Calculated properties

| Crystal | Symmetry | System | Method | Remark | Result | experimental value |
|---|---|---|---|---|---|---|
| Mg$_{2}$Ag$_{6}$B | #225 | - | r²SCAN | - | electronic DOS in a window of about ±0.2 eV centered on the Fermi energy 0.238 states/eV per atom | - |
| Rh2CdHg3 | Cmmm | +3% uniaxial strain along [010] | SCAN | - | electronic DOS in a window of about ±0.2 eV centered on the Fermi energy 0.384 states/eV per atom | - |
| Au2AgSn2 | P-3m1 | on the lattice of Pd2AgSn2 | HSE | doubtful | electronic DOS in a window of about ±0.2 eV centered on the Fermi energy 0.313 states/eV per atom | - |
| TiCu3 | Pmmn | -2% uniaxial strain along [010] | OFR2 | - | electronic DOS in a window of about ±0.2 eV centered on the Fermi energy 0.650 states/eV per atom | - |
| K | Im-3m | - | DFT-LDA | - | electronic DOS in a window of about ±0.2 eV centered on the Fermi energy 0.770 states/eV per atom; mean magnitude of the group velocity on the Fermi surface 8.167 10⁵ m/s; ħω_p (directional average) 4.105 eV; bulk resistivity × MFP, directional mean 22.92 10⁻¹⁶ Ω m² | plasma energy 3.9 eV |
| SiIn | #38 | - | r2SCAN-L | doubtful | electronic DOS in a window of about ±0.2 eV centered on the Fermi energy 0.410 states/eV per atom | - |
| TiCu2Ga | F-43m | - | GGA-PBEsol | - | electronic DOS in a window of about ±0.2 eV centered on the Fermi energy 0.509 states/eV per atom; mean magnitude of the group velocity on the Fermi surface 3.819 10⁵ m/s; modulus of rigidity (Hill average) 44.75 GPa; Young's modulus E in the Hill approximation 121.7 GPa; elastic stiffness coefficient c$_{11}$ 165.2 GPa; elastic stiffness coefficient c$_{12}$ 134.4 GPa | - |
| Sc$_{2}$TiN | #71 | using the Sc$_{2}$ZrN cell parameters | HSE03 | - | electronic DOS in a window of about ±0.2 eV centered on the Fermi energy 0.556 states/eV per atom; mean magnitude of the group velocity on the Fermi surface 3.194 10⁵ m/s | - |
| LaPtNiAl | #160 | - | DFT-LDA | - | electronic DOS in a window of about ±0.2 eV centered on the Fermi energy 0.567 states/eV per atom; mean magnitude of the group velocity on the Fermi surface 4.609 10⁵ m/s | - |
| In$_{3}$PAs$_{2}$ | #139 | - | GGA-PBEsol | - | electronic DOS in a window of about ±0.2 eV centered on the Fermi energy 0.517 states/eV per atom; modulus of rigidity (Hill average) 33.58 GPa; Young's modulus E in the Hill approximation 87.73 GPa; elastic stiffness coefficient c$_{11}$ 120.5 GPa; elastic stiffness coefficient c$_{12}$ 74.14 GPa; elastic stiffness coefficient c$_{13}$ 32.00 GPa | - |
| CaAgZnSi$_{2}$ | #119 | ε$_{biax}$ = +1.5% in the (001) plane | PBEsol+SOC | - | electronic DOS in a window of about ±0.2 eV centered on the Fermi energy 0.219 states/eV per atom | - |
| Ta$_{4}$InGeN$_{2}$ | #187 | - | r²SCAN | - | electronic DOS in a window of about ±0.2 eV centered on the Fermi energy 0.401 states/eV per atom | - |